Computed values

With r2SCAN shifted to the HSE06 gap, we obtain for CmCoH6 (R-3m) a calculated absorption onset relative to the band gap of 1.09 eV, a direct absorption onset at α = 10 μm⁻¹ of 2.94 eV, an α_dir(589 nm) of 0.00 per μm and a photovoltaic efficiency limit of a 0.5 μm film from direct optical transitions of 3.4 %.
Calculations on SrCa2AsCl3 (P4/mmm) with r2SCAN+rVV10 shifted to the HSE06 gap yield a calculated absorption onset relative to the band gap of 0.05 eV, a direct absorption onset at α = 10 μm⁻¹ of 3.02 eV, an α_dir(589 nm) of 0.00 per μm and a photovoltaic efficiency limit of a 0.5 μm film from direct optical transitions of 13.8 %.
Calculations on LaBi2O4Br (P4/mmm) with r2SCAN shifted to the HSE06 gap yield a calculated absorption onset relative to the band gap of 1.04 eV, a direct absorption onset at α = 10 μm⁻¹ of 4.12 eV, an α_dir(589 nm) of 0.00 per μm and a photovoltaic efficiency limit of a 0.5 μm film from direct optical transitions of 2.7 %.
With r2SCAN+U shifted to the HSE06 gap, we obtain for LiY2CrO6 (P21/c) a calculated absorption onset relative to the band gap of 0.10 eV, a direct absorption onset at α = 10 μm⁻¹ of 2.32 eV, an α_dir(589 nm) of 0.00 per μm and a photovoltaic efficiency limit of a 0.5 μm film from direct optical transitions of 18.2 %.